NeCs2PdBr6 (space group Fm-3m) / r2SCAN+rVV10 / density: 4.55 g/cm³ / energy above competing phases: 21 meV/atom / cohesive energy: 2.55 eV/atom